At the BLYP level, TaRh2Zn(100) (I4/mmm) (slab thickness = 10.2 Å) (remark: doubtful: it includes the strain energy of another functional's geometry) shows an E_surf of 1.56 J m⁻².